r2SCAN ΔSCF on r2SCAN+rVV10 geometries predicts that a Mo atom (bonded to O and 4 Cl, and to O of the surface) of intact adsorbed MoOCl4 on bare monoclinic HfO2(-111) (coverage 0.76 per nm²) (remark: not checked against measurements; less sure for a transition metal in a compound) has a ΔE_B^IS(Mo 3d5/2) with respect to Mo bound to O and 4 Cl in gaseous MoOCl4 of -0.71 eV.